Computed values

crystal; system; theory; remark; result
two-atom system of uncharged Mg and Cr in free space; most stable electronic state found within the spin-unrestricted approach; scalar-relativistic r2SCAN; -; "net number of unpaired spins (2.4 Å apart) 6; net number of unpaired spins (2.6 Å apart) 6"
amorphous In-Zn oxide (In:Zn = 2:1); "O atom (neighbours In at 2.16 Å (which has 4 O), In at 2.23 Å (6 O), In at 2.32 Å (6 O), In at 2.34 Å (6 O); 4.51 Å from the defect) at an O vacancy holding one H (charge 0; as H on metal; the missing O was bonded to 4 In; nearest metals In at 2.0 Å, In at 2.2 Å, In at 2.2 Å, In at 2.7 Å and Zn at 3.6 Å)"; LAK on r2SCAN geometries; "a learned potential made the glass; it may ionize in a larger cell; this form is never the stable one in HSE06"; "net s spin on the atom (in its PAW sphere) 0.007 electrons; net p spin on the atom (in its PAW sphere) 0.071 electrons"
Al(111) with 3.6×10¹⁴ Br/cm² on its terrace; etch step *AlBr + *Br → AlBr2(g) (the Al is an adatom, and takes Br from the terrace), surface unit cell of 1.10 nm²; transition-state theory on r2SCAN+rVV10; "not checked against measurements; another form of the site takes a further ligand with no barrier; the products lie above the transition state; the saddle may be that of another motion"; "log10 of the rate constant of crossing the barrier in s⁻¹ (from the start of the path, 25 °C) 10.9; log10 of the rate constant of crossing the barrier in s⁻¹ (from the start of the path, 250 °C) 11.5; log10 of the rate constant of crossing the barrier in s⁻¹ (from the start of the path, 600 °C) 11.8"
surface reaction cyclo[CH2CH2CH2CH2CH2](ads) → cyclo[CH2CH2CH2CH2CH](ads) + H(ads) on tetragonal MoSi2(112) (Si termination); -; RPBE//rev-vdW-DF2; -; energy of the transition state relative to the gas-phase reactant 1.67 eV
decomposition of surface-bound BBB to surface-bound B2 and boron adatom on Rh(111); -; r2SCAN+rVV10//rev-vdW-DF2; "the same calculation in rev-vdW-DF2 missed its lab check; the slab's lower magnetic state isn't used"; activation barrier from the adsorbed reactant 0.62 eV
Si36N22C28H54 model of a-SiCN:H at 39 at% H; one H2 molecule, energetically preferred site in one glass model, centered 2.32 Å from the nearest atom of the unperturbed network, closest approach H–H at 2.29 Å; r2SCAN on r2SCAN+rVV10 geometries; "not checked against measurements; the glass is a bond-switching model"; solution energy (from the free gas, negative if bound) -0.01 eV
the reaction TiI4* + AlCl2* → AlCl2I* + TiI3* on Al-terminated γ-TiAl(110); -; rev-vdW-DF2; DFT didn't follow the whole path; "Ti-I distance in the transition state (breaking bond) 2.73 Å; I-Al distance in the transition state (forming bond) 4.42 Å; magnitude of the transition state's imaginary frequency (rigid slab) 21 cm-1; net Bader charge on the adsorbate in the transition state -1.63 e; zero-point correction to the forward barrier -0.01 eV"
B1-phase GaN with Zn occupying 8.33% and Ti occupying 8.33% of cation sites; zero external stress, random alloy modelled by one Ga40Zn4Ti4N48 SQS; LDA; not checked against measurements; lattice constant a 4.194 Å
L12 HfRh3; -; r2SCAN + Boltzmann transport; this method missed its lab check; "phonon-limited resistivity at 295 K 11.1 μΩ cm; phonon-limited resistivity at 373 K 14.3 μΩ cm; phonon-limited resistivity at 673 K 26.2 μΩ cm"
α-PbO2 form of TiO2 co-doped on the Ti sublattice with 1 La and 1 Ta per 16 formula units; fully optimized lattice, most stable atomic arrangement found; PBEsol; "the same calculation in r2SCAN+rVV10 missed its lab check; the rutile cell is partly reconstructed; the rutile cell can't hold a distortion that may lower it; the α-PbO2-type cell is partly reconstructed; these methods wrongly put other TiO2 phases below rutile; the α-PbO2-type cell's phonons weren't tested"; energy relative to the rutile phase -62.8 meV per formula unit
α-cristobalite SiO2(101) with 4.9 single silanols per nm²; "reaction O-WCl4* + SiH4 → O-WHCl3* + SiH3Cl (ligand swap with a co-reactant; following O-H* + WCl5 → O-WCl4* + HCl; the grafted W is bonded to one O and one OH of the surface), 1.63 nm² cell"; HSE06-D3(BJ)//r2SCAN+rVV10; not checked against measurements; "activation barrier (from the adsorbed state) 0.74 eV; transition-state energy (relative to the separated reactants) 0.37 eV; reverse barrier (from the adsorbed products) 0.70 eV; overall barrier (largest rise from any state to a later one, desorption included) 0.74 eV"
amorphous InGaZnO4 of low density (5.53 g/cm³); O atom (bonded to 1 In, 1 Ga and 2 Zn at 1.87 to 2.29 Å), defect-free, quenched sample 6; HSE06 on r2SCAN geometries; "such values missed their lab check; a learned potential made the glass"; quadrupole coupling C_Q of ¹⁷O 1.50 MHz
amorphous mixed oxide of indium, gallium and zinc in the atomic proportions 4:1:1; "Ga atom (with a share of the trapped electrons; neighbours O at 1.86, 1.86 and 1.92 Å; nearest metal In at 2.61 Å; 2.62 Å from the defect) at an O vacancy holding one H (charge -1; as H on metal; the missing O was bonded to 3 In and 1 Ga; nearest metals In at 2.2 Å, In at 2.2 Å, Ga at 2.6 Å, In at 2.9 Å and In at 3.0 Å)"; HSE06 on r2SCAN geometries; "such values missed their lab check; a learned potential made the glass; metals trap two of the electrons, and in HSE06 such forms are almost never as stable as charge +1; includes a lasting rearrangement of the glass"; "quadrupole coupling C_Q of ⁷¹Ga -20.2 MHz; field-gradient asymmetry η 0.59"
graphite(0001); one impact of a neutral 14 eV Ar atom, incident at 45° from the normal, on a line that passes 1.90 Å from C at the top and 0.92 Å from C at the top, slab at 0 K; r2SCAN molecular dynamics; one trajectory, not a mean; "greatest depth of the Ar (below the host's highest atom, negative above it) -1.63 Å; closest approach of the projectile to any C atom 2.00 Å; greatest recoil energy of any of the slab's C atoms 1.31 eV"
H-terminated 4H-SiC(000-1) with bilayer steps; reaction SiHCl(g) + H* → SiH2Cl* (insertion in a surface bond) at a surface Si atom at a step's edge, surface cell area 2.62 nm²; transition-state theory on HSE06-D3(BJ)//r2SCAN+rVV10; not checked against measurements; "log10 of the rate of crossing the barrier in s⁻¹ (from the gas at 1 Torr, per free site, 1100 °C) 3.8; log10 of the rate of crossing the barrier in s⁻¹ (from the gas at 1 Torr, per free site, 1350 °C) 3.6; log10 of the rate of crossing the barrier in s⁻¹ (from the gas at 1 Torr, per free site, 1600 °C) 3.4; log10 of the rate constant of crossing the barrier in s⁻¹ (from the adsorbed state, 1100 °C) 10.6; log10 of the rate constant of crossing the barrier in s⁻¹ (from the adsorbed state, 1350 °C) 10.9; log10 of the rate constant of crossing the barrier in s⁻¹ (from the adsorbed state, 1600 °C) 11.1"
ZrO2:Sn (polar orthorhombic, Pca2_1) with Sn on 3.12% of cation sites and 1.56% of O sites vacant, the vacancies uncompensated; zero external stress, random alloy modelled by one Zr31SnO63 SQS; LDA; not checked against measurements; "mean static permittivity (at fixed strain) 25.2; mean optical permittivity 5.61; static permittivity along the long axis a (at fixed strain) 21.8; static permittivity along b (at fixed strain) 26.9; static permittivity along the polar axis c (at fixed strain) 26.9"